Calculated properties

r2SCAN predicts that GaHgMn2 in #123 (remark: doubtful) has an enthalpy of formation of 0.00 eV atom⁻¹.
PBEsol gives USn in P4/mmm an enthalpy of formation of 0.12 eV atom⁻¹.
MACE-MPA-0 (machine-learned potential) gives GaNi5P in #123 an enthalpy of formation of -0.42 eV atom⁻¹.
PET-OMAD-S+D3(BJ) (machine-learned potential) gives Al3As2GaNP in #8 an enthalpy of formation of -0.49 eV atom⁻¹.